- Sn$_3$Ge (Pna2$_1$): r2SCAN net moment 0.00 μB/atom
- Ni$_2$Cu$_3$ (C2/m): r2SCAN energy of formation 0.04 eV/atom